Computed values

Task: estimate the transition-state theory on r2SCAN+rVV10 result for RuO4 adsorbed on a full inhibitor layer of pyrrole (bound by pyrrole → C4H4N* + ½ H2; 4.0 per nm²), less one molecule per cell, on bare Cu(111) (1.48 nm² cell) (remark: not checked against measurements; with estimated vibrations).
Answer: Arrhenius activation energy of molecular desorption (250 °C) 3.54 eV, log10 of the prefactor of molecular desorption in s⁻¹ (250 °C) 17.0, log10 of the rate constant of molecular desorption in s⁻¹ (150 °C) -25.1, log10 of the rate constant of molecular desorption in s⁻¹ (250 °C) -17.1 and log10 of the rate constant of molecular desorption in s⁻¹ (350 °C) -11.6

Task: estimate the DFT (LDA) result for a (110) superlattice of perovskite SrTiO3 and LaAlO3 (2 and 2 cation planes in turn, stress-free, space group P2/m, pseudocubic axes a ≤ b, single domain at 0 K and fixed strain) (remark: the same calculation in r2SCAN+rVV10 missed its lab check; omits the quantum motion that keeps real SrTiO3 non-polar).
Answer: permittivity between fields of ±1 MV/cm (normal to the layers) 43.3, polarization induced by 1 MV/cm (normal to the layers) 3.74 μC/cm² and energy density stored at 1 MV/cm (normal to the layers) 1.87 J/cm³

Q: What does DFT-PBEsol give for P21/c Hf0.5Zr0.5O2 (lattice-matched to the polar phase's (111) plane under +1% biaxial strain, own minimum-energy orientation, cation disorder from a single Hf16Zr16O64 SQS) (remark: not checked against measurements)?
A: The calculated band gap is 3.99 eV.

Q: What does HSE06 ΔSCF on r2SCAN+rVV10 geometries give for an O atom (bonded to C and Ta; one of 5 alike) of intact adsorbed Ta(OEt)5 on (101) surface of α-cristobalite SiO2 with a single-silanol density of 4.9 nm⁻² (areal coverage of 0.61 per square nanometer) (remark: its lab check passed, but had no case like this)?
A: The core-level O 1s binding energy (from the vacuum level of the adsorbate-free surface, calibrated to one measured line) is 536.49 eV and the core-level O 1s binding-energy shift (relative to the substrate's own line) is -1.46 eV.

Q: What does r2SCAN-D4//ωB97X-D3(BJ) give for the gas-phase ion-pair formation e⁻ + BH2(NMe3) → BH2⁻ + NMe3⁺ + e⁻ (remark: not checked against measurements; a ground state's spin is unsure)?
A: The thermochemical threshold energy at 0 K is 8.72 eV.

Q: What does HSE06 on r2SCAN geometries give for a Zn atom (neighbours O at 1.85, 1.90 and 2.00 Å; H at 1.81 Å; nearest metal Zn at 2.83 Å; 1.81 Å from the defect) at interstitial H (charge 0; as H on metal; nearest metals Zn at 1.8 Å, Zn at 1.8 Å, Zn at 2.1 Å, Zn at 2.4 Å and Ga at 3.0 Å) in In-Ga-Zn oxide (amorphous, 1:3:6 metal atomic ratio) (remark: a learned potential made the glass; the structure isn't a minimum in HSE06; this form is never the stable one in HSE06)?
A: The net s spin on the atom (in its PAW sphere) is -0.007 electrons, the net p spin on the atom (in its PAW sphere) is 0.018 electrons and the net d spin on the atom (in its PAW sphere) is 0.038 electrons.

Task: estimate the a collision-limit estimate on ωB97M-V//PBE0-D3(BJ) result for the gas-phase reaction [GaI]2 → 2 GaI (remark: not checked against measurements).
Answer: log10 of an upper bound on the high-pressure rate constant in s⁻¹ (200 °C) 8.8, log10 of an upper bound on the high-pressure rate constant in s⁻¹ (300 °C) 10.1 and log10 of an upper bound on the high-pressure rate constant in s⁻¹ (400 °C) 11.0

Task: estimate the RPBE on rescaled r2SCAN geometries result for the N_i-O_i defect pair in Rh (Fm-3m) (pair at 4.14 Å in a cell of 108 lattice sites, no bridging host atoms, 6 Rh in the first shell of N, 4 in that of O) (remark: not checked against measurements).
Answer: binding energy (positive if they attract) 0.041 eV

Task: estimate the DFT-r2SCAN result for a Ga atom (bonded to 6 O; to 5 O without the defect; 3.93 Å from the defect) at interstitial H (charge -1; as H on metal; nearest metals Zn at 1.7 Å, Zn at 1.7 Å, In at 3.0 Å, In at 3.2 Å and Ga at 3.3 Å) in In-Ga-Zn oxide (amorphous, 3:1:2 metal atomic ratio) (remark: such values missed their lab check; a learned potential made the glass; the structure isn't a minimum in HSE06; usually not the lowest form at this charge; includes a lasting rearrangement of the glass).
Answer: quadrupole coupling C_Q of ⁷¹Ga 10.6 MHz and field-gradient asymmetry η 0.16

Task: estimate the r2SCAN+rVV10 result for P42/nmc-phase ZrO2 with 3.12% Al and 3.12% Sc cation substitution, compensated by vacancies on 1.56% of the O sites (unstressed, disorder represented by a single Zr30AlScO63 quasirandom cell) (remark: not checked against measurements).
Answer: mean optical permittivity 5.03

Task: estimate the LAK on r2SCAN geometries result for an O atom (bonded to 1 In and 3 Zn; to 1 In and 2 Zn without the defect; 3.10 Å from the defect) at an O vacancy (charge 0; the missing O was bonded to 2 In and 2 Zn; nearest metals Zn at 1.7 Å, In at 1.8 Å, In at 2.0 Å, Zn at 2.4 Å and Zn at 3.1 Å) in amorphous In-Ga-Zn oxide (In:Ga:Zn = 5:1:6) (remark: such values missed their lab check; a learned potential made the glass).
Answer: quadrupole coupling C_Q of ¹⁷O 3.62 MHz

Q: What does transition-state theory on HSE06-D3(BJ)//r2SCAN+rVV10 give for the etch step Cl2(g) → Cl (held as an anion, near the surface but with no covalent bond to it) + Cl (on the site's own Si and its neighbour Ge), with the surface's Si-Ge (the named bond) parted (the first reaction of Cl2 near the Si-Ge dimer bond of (*Ge)2(*GeCl)SiCl; Ge in place of three of the site's Si neighbours) on Si(100)(2×1)-Cl, one Cl atop each dimer atom (cell area 1.18 nm²) (remark: r2SCAN+rVV10 missed its lab check on barriers; another bond may react more easily)?
A: The log10 of the rate of crossing the barrier in s⁻¹ (from the gas at 1 Torr, per free site, 25 °C) is -7.4, the log10 of the rate of crossing the barrier in s⁻¹ (from the gas at 1 Torr, per free site, 250 °C) is -3.2, the log10 of the rate of crossing the barrier in s⁻¹ (from the gas at 1 Torr, per free site, 600 °C) is -0.8, the log10 of the rate constant of crossing the barrier in s⁻¹ (from the adsorbed state, 25 °C) is -0.8 and the log10 of the rate constant of crossing the barrier in s⁻¹ (from the adsorbed state, 250 °C) is 4.6.

Task: estimate the r2SCAN ΔSCF on r2SCAN+rVV10 geometries result for a surface Al atom (bonded to 6 O; 1.2 Å below the surface's top heavy atom; one of 7 alike) of hydroxylated alpha-phase Al2O3 (0001) with 15.3 × 10¹⁴ bridging OH groups per cm².
Answer: core-level Al 2p3/2 binding-energy shift (relative to the substrate's own line) 0.28 eV, initial-state part of the Al 2p3/2 shift (relative to the substrate's own line) 0.07 eV and final-state (screening) part of the Al 2p3/2 shift (relative to the substrate's own line) 0.21 eV

Task: estimate the DD-RSH-CAM result for the Fe_i defect in beta-Ga2O3 (remark: a lower state may be missing; this method missed its lab check on levels).
Answer: zero phonon line (hole capture at charge +2) 3.57 eV, relaxation energy (hole capture at charge +2) 1.65 eV, emission peak if radiative (hole capture at charge +2) 1.92 eV and emission width at 300 K (hole capture at charge +2) 0.81 eV

Task: estimate the BEEF-vdW on rescaled rev-vdW-DF2 geometries result for C in place of one Nb atom 4.1 Å below the Si-terminated NbSi2(10-12) surface (C relaxes off the site) (remark: the same calculation in rev-vdW-DF2 missed its lab check on pure metals).
Answer: substitution energy (C taken from gaseous CH4 minus 2 H2, Nb returned to solid Nb) 7.10 eV

Task: estimate the ωB97X-D3(BJ) result for gaseous Mo(CF3)F5 (name: pentafluoro(trifluoromethyl)molybdenum).
Answer: zero-point energy 0.744 eV

Task: estimate the RPBE result for the W_Ti defect in rock-salt TiC (Fm-3m) (remark: not checked against measurements).
Answer: relaxation volume -0.3 Å³, slope of the formation energy with tensile biaxial strain in the (001) plane 6 meV/% and slope of the formation energy with tensile strain under uniaxial stress along [100] 2 meV/%

Task: estimate the harmonic transition-state theory on r2SCAN+rVV10//rev-vdW-DF2 result for WOF4* + SiCl3* → WOF3* + SiCl3F* on tetragonal WSi2(112) (Si termination) (remark: the same calculation in rev-vdW-DF2 missed its lab check on barriers; further bonds break past the saddle).
Answer: log10 of the forward rate constant in s⁻¹ (200 °C, per site at unit coverages) 3.9, log10 of the forward rate constant in s⁻¹ (300 °C, per site at unit coverages) 5.3, log10 of the forward rate constant in s⁻¹ (400 °C, per site at unit coverages) 6.3 and log10 of the backward rate constant in s⁻¹ (300 °C, per site at unit coverages) -6.1

Task: estimate the PBE0-D3(BJ)//ωB97X-D3(BJ) result for the gas-phase dissociative ionization e⁻ + Zr(CH2SiMe3)Cl3 → Zr(CH2SiMe3)Cl2 + Cl⁺ + 2 e⁻ (remark: not checked against measurements).
Answer: thermochemical threshold energy at 0 K 18.06 eV

Task: estimate the HSE06 on r2SCAN geometries result for an O atom (of a hydroxyl; neighbours Zn at 1.95 Å (which has 4 O), Zn at 2.17 Å (4 O), In at 2.27 Å (6 O); H at 0.972 Å; 0.97 Å from the defect) at interstitial H (charge -1; as a hydroxyl; nearest metals Zn at 2.3 Å, In at 2.4 Å, Zn at 2.4 Å, Zn at 2.5 Å and Zn at 2.8 Å) in amorphous InGaZnO4 (remark: such values missed their lab check; a learned potential made the glass; it may ionize in a larger cell; metals trap two of the electrons, and in HSE06 such forms are almost never as stable as charge +1; includes a lasting rearrangement of the glass).
Answer: quadrupole coupling C_Q of ¹⁷O -5.31 MHz and field-gradient asymmetry η 0.37

Task: estimate the r2SCAN+rVV10 result for AlCl3 adsorbed on bare RuO2(110) (coverage 0.85 per nm², intact) (remark: the slab's magnetism is unchecked; the slab's magnetism is probably much exaggerated).
Answer: deformation energy of the surface 0.93 eV, deformation energy of the adsorbate 2.58 eV, interaction energy of the deformed adsorbate and surface -6.71 eV, nonlocal dispersion term of the adsorption energy -0.55 eV, zero-point energy change on adsorption 0.04 eV and highest harmonic wavenumber of the adsorbate 568 cm-1

Task: estimate the r2SCAN ΔSCF on HSE06 geometries result for a Si atom (bonded to 3 Si at 2.32 to 2.35 Å and 1 Sb at 2.60 Å; bonded to the added Sb; 1.9 Å into the Si from the interface) at a Si dangling bond (backed by three Si) with Sb in place of the Si (charge 0; 0.3 Å into the Si from the interface) in a stack of HfO2 on (001) silicon (remark: atoms' shifts narrowly missed their lab check; one small model of the interface; the frozen core made Si's shifts 12% too large in test molecules).
Answer: core-level Si 2p binding-energy shift (relative to the same atom without the defect) 0.24 eV

Task: estimate the HSE06 on r2SCAN geometries result for an O atom (bonded to 4 In; 1.66 Å from the defect) at interstitial H (charge +1; as a hydroxyl; nearest metals Zn at 2.4 Å, In at 2.5 Å, Zn at 2.6 Å, In at 2.6 Å and In at 2.7 Å) in amorphous indium zinc oxide with an atomic In:Zn ratio of 1:1 (remark: such values missed their lab check; a learned potential made the glass; the sign means little, as η is near 1).
Answer: quadrupole coupling C_Q of ¹⁷O -1.34 MHz

Q: What does DFT-r2SCAN give for an In atom (bonded to 6 O; to 7 O without the defect; 2.39 Å from the defect) at an O vacancy (charge +2; the missing O was bonded to 3 In and 1 Ga; nearest metals Ga at 2.1 Å, In at 2.4 Å, In at 2.6 Å, Ga at 3.2 Å and In at 3.3 Å) in amorphous indium gallium oxide with an atomic In:Ga ratio of 2:1 (remark: such values missed their lab check, which had only other elements; a learned potential made the glass)?
A: The quadrupole coupling C_Q of ¹¹⁵In is 203 MHz and the field-gradient asymmetry η is 0.79.

Task: estimate the DFT-HSE06 result for V_O–N complex near the a-HfO2/a-InGa3Zn2O8 interface (a-HfO2 side of interface 2, d = 0.1 Å) (remark: one site in one model).
Answer: net spin moment (charge state -1) 0.00 μB, length of the N atom's shortest bond, to Zn (charge state -1) 1.929 Å and intrinsic atomic orbital (IAO) charge of the N atom (charge state -1) -1.13 e

Q: What does rev-vdW-DF2//r2SCAN+rVV10 give for a full inhibitor layer of 1,2,4-triazole (bound by triazole → C2H3N3*) on bare Mo(110) (1.54 nm² cell, 2.6 molecules per nm²) (remark: r2SCAN+rVV10 missed its lab check on layers' densities and losses)?
A: The mean reaction energy per molecule is -4.62 eV and the reaction energy of putting back the most weakly held molecule is -4.38 eV.

Q: What does rev-vdW-DF2 give for the reaction CHC(O)CHCO* → CC(O)CHCO* + H* on Ru(10-11) (remark: this method missed its lab check)?
A: The activation barrier from the adsorbed reactant is 0.50 eV.

Task: estimate the r2SCAN-D4//ωB97X-D3(BJ) result for gaseous AlMe2(CF3) (name: dimethyl(trifluoromethyl)aluminium).
Answer: adiabatic ionization energy 9.13 eV

Task: estimate the r2SCAN+rVV10 with PBEsol's Born charges and ε∞ result for (La, Al) co-substituted perovskite SrTiO3 (1 La on Sr sites and 1 Al on Ti sites per 4 formula units) ((001) film, +3% biaxial misfit strain, most stable of the configurations tested, P1 phase, pseudocubic frame with a ≤ b, mechanically clamped single domain at 0 K) (remark: this method missed its lab check; for one orientation of the dopants; the cell is polar, so this may be a frozen ferroelectric's response; r2SCAN+rVV10 missed a lab check of how strain shifts anatase's soft mode; omits the quantum motion that keeps real SrTiO3 non-polar).
Answer: polarization induced by 1 MV/cm (normal to the film, in the softer sense) 3.85 μC/cm² and energy density stored at 1 MV/cm (normal to the film, in the softer sense) 1.92 J/cm³

Task: estimate the r2SCAN-D4//ωB97X-D3(BJ) result for the gas-phase dissociative electron attachment e⁻ + MoO2Cl2(OMe2) → MoOCl2(OMe2) + O⁻ (remark: not checked against measurements).
Answer: thermochemical threshold energy at 0 K 4.54 eV

Task: estimate the r2SCAN + T-matrix and Boltzmann transport result for the Mg_Si defect in β-SiC (-2 charge state, 1 × 10²⁰ defects per cm³, excluding phonon scattering by free carriers) (remark: this method missed its lab check on dopants that give free carriers; the defect's scattering is probably a little low).
Answer: mean phonon-defect scattering rate from the force-constant change alone (2 THz) 0.063 ns⁻¹, mean phonon-defect scattering rate from the force-constant change alone (3 THz) 0.32 ns⁻¹, mean phonon-defect scattering rate from the force-constant change alone (4 THz) 1.2 ns⁻¹, mean phonon-defect scattering rate from the force-constant change alone (6 THz) 18 ns⁻¹, mean phonon-defect scattering rate from the force-constant change alone (8 THz) 130 ns⁻¹ and mean phonon-defect scattering rate from the force-constant change alone (12 THz) 62 ns⁻¹

Task: estimate the HSE06-D3(BJ)//r2SCAN+rVV10 result for the reaction GeH2(g) → GeH2* (addition to dangling bonds; the Ge atom bridges the two sites) at the two atoms of one dimer (bare Ge and bare Ge) on otherwise H-covered Si(001)-2×1 (2.36 nm² cell) (remark: not checked against measurements).
Answer: reaction energy (from the separated reactants to the product) -2.78 eV